Computed values

Ni5Zn2Ge (I4/mmm, no. 139) / r2SCAN / electrons per atom (filled shells, Ge 4p) 3.2 / band centre from the Fermi level (filled shells, Ge 4p) -4.88 eV